First-principles data

Crystal	Space group	Case	Functional	Remark	Result
ZrScRh$_{10}$	C2/m, no. 12	uniaxial [100] strain of -2.25%, laterally clamped	DFT-r2SCAN	-	min. optical phonon freq. at Γ (imag. as negative) 93.73 1/cm
Zn$_2$GaPN$_4$	I$\bar{4}$, no. 82	-	DFT-PBEsol	without LO-TO splitting	highest optical phonon frequency at Γ 865 1/cm
TiRuIrPt	Pmmm	-	DFT-r2SCAN	-	atomic volume 14 A^3/atom
Cr3Si-type Mo$_3$Sn	-	-0.8% isotropic strain within the (110) plane	DFT-r2SCAN	-	min. optical phonon freq. at Γ (imag. as negative) 105.4 1/cm
CdInPTe	R3m, no. 160	-	PET-OMAD-S (machine-learned potential)	-	atomic volume 29 A^3/atom
AcScTeO6	P312	+2% uniaxial strain along [0001]	DFT-PBEsol	without LO-TO splitting	highest optical phonon frequency at Γ 672 1/cm
Mg$_2$ScWS$_6$	R3, no. 146	-	DFT-PBEsol	-	C$_{33}$ 128.2 GPa; C$_{44}$ 47.03 GPa; highest phonon frequency at q = 0 for the cell used in the calculation 414.8 1/cm; Voigt-Reuss-Hill Poisson ratio ν$_{VRH}$ 0.300; longitudinal sound velocity v$_l$ (polycrystalline) 5.850 km/s; polycrystalline shear wave velocity 3.124 km/s
β-tin	I4$_1$/amd, no. 141	uniaxial [110] strain of +3%, laterally clamped	HISS+SOC	-	DOS near E$_F$ (about ±0.2 eV) 0.424 states/eV per atom; mean Fermi speed 14.08 10⁵ m/s
MoTiSe$_2$Te$_2$	P2/m, no. 10	lattice fixed to that of HfTiSe$_2$Te$_2$	r2SCAN+rVV10	-	magnetic moment per atom 0.4 μB/atom
Zr2Se	P63/mmc	-	DFT-PBEsol	-	min. optical phonon freq. at Γ (imag. as negative) 78.58 1/cm
Pt$_2$AgAu	P2/m, no. 10	-	HISS	without LO-TO splitting	highest optical phonon frequency at Γ 203 1/cm
Ba$_3$SrTaNbO$_9$	P3m1, no. 156	-	DFT-r2SCAN	-	theoretical bandgap 3.7 eV
Nb4Rh	I4/m	-	PET-OMat-S (machine-learned potential)	-	heat of formation -0.2 eV atom⁻¹
HfNiCu	I4mm	-	DFT-PBEsol	-	C$_{13}$ 119.5 GPa; C$_{33}$ 291.4 GPa; C$_{44}$ 62.39 GPa; Voigt-Reuss-Hill Poisson ratio ν$_{VRH}$ 0.329; longitudinal sound velocity v$_l$ (polycrystalline) 4.616 km/s; polycrystalline shear wave velocity 2.332 km/s
MoGeSi	P-62m	-	optB88-vdW	-	heat of formation 0.2 eV atom⁻¹
BaLaAgS$_3$	Cmcm, no. 63	[001] axis strained uniaxially by -1.5%	DFT-PBEsol	-	atomic volume 25 A^3/atom
Ba$_2$SrCaS$_4$	P2/m, no. 10	[100] axis strained uniaxially by +1.5%	DFT-r2SCAN	-	min. optical phonon freq. at Γ (imag. as negative) 69.17 1/cm
InGa$_5$PSb$_5$	Pmm2, no. 25	-	DFT-PBEsol	-	bulk elastic modulus 53 GPa
Sr2GeS4	P21/m	-	DFT-r2SCAN	-	atomic volume 25 A^3/atom
Au3Cu2Ag	C2/m	-	DFT-r2SCAN	doubtful: the cell and its end members may not have kept one structure	ΔH$_{mix}$ relative to AuCu (P4/mmm) and AuAg (P4/mmm) 35.80 meV/atom
nickel diselenide	P$\bar{3}$m1, no. 164	-	HSE06+D3(BJ)	-	DOS near E$_F$ (about ±0.2 eV) 0.339 states/eV per atom; mean Fermi speed 5.747 10⁵ m/s
Ga4AlN2As3	R3m	-	DFT-HSE06	-	DOS near E$_F$ (about ±0.2 eV) 0.050 states/eV per atom
Sr2RuH6	Fm-3m	+2% biaxial strain in the (001) plane	mBEEF	-	theoretical direct band gap 2.909 eV
Sc$_2$SnSe$_4$	Fd$\bar{3}$m, no. 227	-	DFT-PBEsol	-	bulk elastic modulus 53 GPa